WFeSi [Pnma] by DFT (r2SCAN) => density 11.90 g/cm³, cohesive energy 5.93 eV/atom, states at Fermi level 0.28 per eV per atom